r2SCAN+D3(BJ) gives monoclinic ordered P2Se0.75S0.25 [Cm, no. 8] a V/N of 21 Å³/atom. DFT (r2SCAN) predicts that tetragonal CaGa3Al4 [P4/mmm, no. 123] has a V/N of 19 Å³/atom. r2SCAN+D3(BJ) predicts that rhombohedral Cs2K2BeBi2 [R-3m, no. 166] has a V/N of 47 Å³/atom. DFT-PBEsol predicts that hexagonal KPbSb [P63mc, no. 186] has a V/N of 37 Å³/atom. PET-OMat-S (machine-learned potential) predicts that triclinic SnPbGe2Si8 [P1, no. 1] has a V/N of 23 Å³/atom. DFT (r2SCAN) gives rhombohedral Hf2TaN2 [R3m, no. 160] a V/N of 13 Å³/atom. PET-OMat-S (machine-learned potential) predicts that Sc2RuPd [Fm-3m] has a V/N of 17 Å³/atom. DFT (LDA) predicts that trigonal SrFe2Sb2 [P-3m1, no. 164] has a V/N of 22 Å³/atom. r2SCAN+SOC gives rhombohedral ordered MgS0.5Te0.5 [R3m, no. 160] a V/N of 28 Å³/atom. PET-MAD-S 1.6 (machine-learned potential) predicts that rhombohedral ordered Ca0.5Sr0.5F [R-3m, no. 166] has a V/N of 22 Å³/atom. r2SCAN+SOC gives hexagonal AuB3 [P-6m2, no. 187] a V/N of 9 Å³/atom. hybrid DFT (HSE06) gives orthorhombic V2Ir3 [Immm, no. 71] (pressure: 12 GPa) a V/N of 13 Å³/atom. SCAN gives tetragonal ZrTaSi [P4/nmm, no. 129] a V/N of 18 Å³/atom. DFT (LDA) gives Sn6S5Se [P-3m1] a V/N of 23 Å³/atom. DFT (r2SCAN) predicts that monoclinic YNbSe4 [C2/c, no. 15] has a V/N of 25 Å³/atom. DFT-PBEsol gives rhombohedral TaIrPtAl [R3m, no. 160] a V/N of 15 Å³/atom.